Q: What does DFT-LDA give for HgCd₄Se₄Te in #44?
A: The calculated VBM–CBM gap is 0.00 eV.

Q: What does HISS give for LaPdGe₂Si in #107 (-1% (100) biaxial strain)?
A: The calculated VBM–CBM gap is 0.00 eV.